DFT results

Compound  Symmetry  System  Functional  Mean atomic volume [Å3/atom]
Zr2MnCu  Immm  -1.5% biaxial strain in the (001) plane  r2SCAN  16